compound & symmetry & system & method & remark & formation enthalpy [eV] \\
\hline
MoAl₅ intermetallic & R3̄c & neutral Al monovacancy (next to 9 Al and 3 Mo), supercell of 48 atoms, under aluminum-rich conditions & r²SCAN+rVV10 & - & 1.42 \\
scandium indium aluminum nitride Sc₂In₂AlN₅ & R3m & neutral H at an interstitial site, 40 atoms per supercell, pure elements as reference & PET-OMat-S (machine-learned potential) & - & 1.13 \\
Ti₂TaAl₅ intermetallic & P4/mmm & neutral Ta monovacancy, 32 atoms per supercell, pure elements as reference & PET-OMAD-S (machine-learned potential) & - & 1.34 \\
zinc blende aluminum monophosphide & F4̄3m & neutral H at an interstitial site, supercell of 54 atoms, under phosphorus-rich conditions & DFT-LDA & doubtful: it includes the strain energy of another functional's geometry & 1.51 \\
cuprostibite (dicopper antimonide) & - & neutral Sb monovacancy, supercell of 24 atoms, under antimony-rich conditions & r²SCAN & - & 1.68 \\
gallium aluminum oxide Ga₃AlO₆ & R3 & neutral Al monovacancy, 40 atoms per supercell, pure elements as reference & PBE+D3(BJ) & doubtful: it includes the strain energy of another functional's geometry & 12.31 \\
HfO2 & Pca21 & neutral O interstitial, 24-atom cell, Hf-rich & SCAN & doubtful: it includes the strain energy of another functional's geometry & 7.57 \\
TiAl2 & Cmmm & neutral Ti vacancy, 36-atom cell, Ti-rich & BLYP & doubtful: it includes the strain energy of another functional's geometry & 1.34 \\
α-Ga4GeO8 & C2/m & neutral Ge-on-Ga antisite (4-fold site), 26-atom cell, from the pure elements & PBE+D3(BJ) & doubtful: it includes the strain energy of another functional's geometry & 1.75 \\
Ge₅Si & Cm & neutral antisite Si on the Ge sublattice (site 3 of 5), in-plane biaxial strain of +1.5%, (112̄0) orientation (pseudocubic {110}), 24-atom simulation cell, Ge-rich growth conditions & GGA-PBE & - & -0.07 \\
Ga₅PAs₄ & Cm & neutral antisite P on the As sublattice (site 4 of 4), 30 atoms per supercell, pure elements as reference & DFT-LDA & - & -0.13 \\
galena (lead monosulfide) & Fm3̄m & neutral Pb monovacancy, supercell of 32 atoms, under sulfur-rich conditions & SevenNet-l3i5 (machine-learned potential) & - & 0.61 \\
BiSb₃Te₆ & - & neutral Sb monovacancy (site 3 of 3) in a sheet, 20 atoms per supercell, pure elements as reference & GGA-PBEsol & - & 1.78 \\
hafnium tin oxide HfSnO₄ & Cmmm & neutral Sn monovacancy, +1.6% biaxial strain in the (100) plane ({110} in the parent tetragonal cell), 24-atom supercell, referenced to the pure elements & MACE-MPA-0 (machine-learned potential) & - & 11.02 \\
B₄NP₃ & Pmm2 & neutral Li at an interstitial site, 32 atoms per supercell, pure elements as reference & PBE+D3 & doubtful: it includes the strain energy of another functional's geometry & 2.13 \\
magnesium zinc oxide Mg₃ZnO₄ & Pm3̄m & neutral O monovacancy (next to 4 Mg and 2 Zn), 32 atoms per supercell, pure elements as reference & r²SCAN & - & 6.21 \\
Ta2NbC3 & P-3m1 & neutral Ta-on-Nb antisite, 24-atom cell, from the pure elements & GGA-PBE & doubtful: it includes the strain energy of another functional's geometry & -0.25 \\
lanthanum hexaboride & Pm3̄m & neutral La monovacancy, supercell of 28 atoms, under lanthanum-rich conditions & GGA-PBEsol & - & 4.74 \\
hafnium zirconate & Pmmn & neutral antisite Hf on the Zr sublattice, 48 atoms per supercell, pure elements as reference & GGA-PBE & doubtful & -0.07 \\
GeSi₂O₆ & C2 & neutral Ge monovacancy, 36 atoms per supercell, pure elements as reference & GGA-PBEsol & - & 12.85 \\
MoCrC2 & P63/mmc & neutral Mo-on-Cr antisite, 32-atom cell, from the pure elements & DFT-LDA & doubtful: it includes the strain energy of another functional's geometry & -0.05 \\
InGaAl2N4 & Pm & neutral In-on-Ga antisite, 32-atom cell, from the pure elements & GGA-PBEsol & - & 1.67 \\
Si2CGe & P-4m2 & neutral Ge vacancy, 32-atom cell, from the pure elements & SevenNet-0 (machine-learned potential) & doubtful: it relaxed to a cell whose proportions differ from the given one's by over 8% & -0.11 \\
MgCdSn2O6 & R3 & neutral Cd vacancy, 40-atom cell, from the pure elements & PBE+D3 & doubtful: it includes the strain energy of another functional's geometry & 6.23 \\